Simulation summary

Crystal & Symmetry & Case & Method & Remark & Result \\
\hline
trigonal MgCd$_2$SnO$_4$ & P3m1 & - & MACE-MPA-0 (machine-learned potential) & - & elastic constant C11 95.79 GPa; elastic constant C12 62.90 GPa; elastic constant C13 75.75 GPa; elastic constant C33 163.0 GPa; elastic constant C44 -20.29 GPa \\
tetragonal Mn$_2$FeNi & P4/mmm & - & MEAM (force field) & - & elastic constant C11 142.5 GPa; elastic constant C12 175.0 GPa; elastic constant C13 138.7 GPa; elastic constant C33 195.8 GPa; elastic constant C44 97.96 GPa \\
trigonal SrScGeH & P3m1 & same cell size and shape as SrAlGeH & PET-OMat-S+D3(BJ) (machine-learned potential) & - & elastic constant C11 118.2 GPa; elastic constant C12 80.83 GPa; elastic constant C13 79.50 GPa; elastic constant C33 -1.66 GPa; elastic constant C44 42.91 GPa \\
rhombohedral Ru$_2$CoIrSi$_8$ & R$\bar{3}$m & - & SevenNet-0 (machine-learned potential) & - & elastic constant C11 150.9 GPa; elastic constant C12 159.2 GPa; elastic constant C13 171.1 GPa; elastic constant C33 263.9 GPa; elastic constant C44 16.74 GPa \\
bcc elemental silver & - & - & MACE-MPA-0 (machine-learned potential) & - & elastic constant C11 76.22 GPa; elastic constant C12 81.27 GPa; elastic constant C44 56.65 GPa \\
Ir2AgCuAl12 & P3m1 & - & PET-MAD-S 1.6 (machine-learned potential) & - & elastic constant C11 167.1 GPa; elastic constant C12 121.1 GPa; elastic constant C13 65.85 GPa; elastic constant C33 170.7 GPa; elastic constant C44 19.40 GPa \\
tetragonal ZrTlAlAs$_2$ & P$\bar{4}$m2 & - & PET-OMat-S (machine-learned potential) & - & elastic constant C11 42.51 GPa; elastic constant C12 32.45 GPa; elastic constant C13 18.25 GPa; elastic constant C33 43.01 GPa; elastic constant C44 -0.79 GPa \\
cubic antimony (Sb) & Fm$\bar{3}$m & - & CHGNet 0.3.0 (machine-learned potential) & - & elastic constant C11 11.74 GPa; elastic constant C12 23.70 GPa; elastic constant C44 -3.00 GPa \\
fluorite-type Al$_2$Cu & - & - & EAM (force field) & - & elastic constant C11 121.6 GPa; elastic constant C12 83.69 GPa; elastic constant C44 -6.82 GPa \\
Mg2PtPb & P63/mmc & - & PET-OMat-S (machine-learned potential) & - & elastic constant C11 89.71 GPa; elastic constant C12 102.6 GPa; elastic constant C13 9.27 GPa; elastic constant C33 183.1 GPa; elastic constant C44 19.81 GPa \\
Ti2RuFeO6 & R3 & - & PET-OMat-S (machine-learned potential) & doubtful: it relaxed to a cell whose proportions differ from the given one's by over 8% & elastic constant C11 142.1 GPa; elastic constant C12 123.9 GPa; elastic constant C13 106.6 GPa; elastic constant C33 198.8 GPa; elastic constant C44 15.56 GPa \\
trigonal gadolinium scandate (GdScO$_3$) & P3m1 & - & SevenNet-0 (machine-learned potential) & - & elastic constant C11 204.9 GPa; elastic constant C12 156.5 GPa; elastic constant C13 79.14 GPa; elastic constant C33 134.5 GPa; elastic constant C44 56.40 GPa \\
rhombohedral Pd$_3$Co$_3$Sn$_2$ & R$\bar{3}$m & - & PET-OMat-S (machine-learned potential) & - & elastic constant C11 184.6 GPa; elastic constant C12 166.5 GPa; elastic constant C13 99.61 GPa; elastic constant C33 208.2 GPa; elastic constant C44 -2.95 GPa \\
tetragonal LiMgP & P4/nmm & - & BLYP & doubtful: the cell is unstable against strain in DFT & elastic constant C11 88.56 GPa; elastic constant C12 0.34 GPa; elastic constant C13 18.06 GPa; elastic constant C33 75.46 GPa; elastic constant C44 -40.04 GPa \\
HfSi4C5 & R3m & - & PET-MAD-S 1.6 (machine-learned potential) & - & elastic constant C11 409.2 GPa; elastic constant C12 110.2 GPa; elastic constant C13 83.12 GPa; elastic constant C33 469.9 GPa; elastic constant C44 -15.03 GPa \\
hexagonal SnMoS$_4$ & P$\bar{6}$m2 & - & PET-MAD-S 1.6+D3(BJ) (machine-learned potential) & doubtful: the cell is unstable against strain in DFT & elastic constant C11 202.0 GPa; elastic constant C12 51.82 GPa; elastic constant C13 8.97 GPa; elastic constant C33 56.34 GPa; elastic constant C44 -10.63 GPa \\
R8 germanium & R$\bar{3}$ & - & Tersoff (force field) & - & elastic constant C11 126.5 GPa; elastic constant C12 47.95 GPa; elastic constant C13 36.87 GPa; elastic constant C33 6.38 GPa; elastic constant C44 26.03 GPa \\
tetragonal In$_4$NPAs$_2$ & P$\bar{4}$2m & - & GFN1-xTB (tight binding) & - & elastic constant C11 78.17 GPa; elastic constant C12 52.52 GPa; elastic constant C13 50.46 GPa; elastic constant C33 77.83 GPa; elastic constant C44 -7.84 GPa \\
rhombohedral ScGaN$_2$ & R$\bar{3}$m & same cell size and shape as ScInN$_2$ & PBEsol & - & elastic constant C11 258.7 GPa; elastic constant C12 64.06 GPa; elastic constant C13 10.07 GPa; elastic constant C33 294.6 GPa; elastic constant C44 21.57 GPa \\
tetragonal cadmium chromate (CdCrO$_4$) & I4$_1$/amd & - & MACE-MPA-0 (machine-learned potential) & doubtful: the cell is unstable against strain in DFT & elastic constant C11 126.1 GPa; elastic constant C12 61.21 GPa; elastic constant C13 74.28 GPa; elastic constant C33 145.9 GPa; elastic constant C44 -46.13 GPa \\
cubic NiPd & Pm$\bar{3}$m & - & PBEsol & doubtful: the cell is unstable against strain in DFT & elastic constant C11 178.0 GPa; elastic constant C12 212.9 GPa; elastic constant C44 139.1 GPa \\
CaZrO3 & P4mm & - & AM05 & doubtful: the cell is unstable against strain in DFT & elastic constant C11 232.4 GPa; elastic constant C12 54.86 GPa; elastic constant C13 89.12 GPa; elastic constant C33 110.9 GPa; elastic constant C44 -22.71 GPa \\
Ti4GeC3 & P-43m & - & r2SCAN+rVV10 & - & elastic constant C11 168.5 GPa; elastic constant C12 125.5 GPa; elastic constant C44 -0.76 GPa \\
rhombohedral TiNbSi$_2$ & R$\bar{3}$m & - & SevenNet-l3i5 (machine-learned potential) & doubtful: it relaxed to a cell whose proportions differ from the given one's by over 8% & elastic constant C11 224.3 GPa; elastic constant C12 95.12 GPa; elastic constant C13 125.5 GPa; elastic constant C33 111.3 GPa; elastic constant C44 108.1 GPa \\